AsBrW, sheet, under an in-plane biaxial strain of +2% | PET-OMAD-S (machine-learned potential) | minimum optical phonon frequency ω$_{min}$ at the Γ point (imaginary modes negative): 136.1 1/cm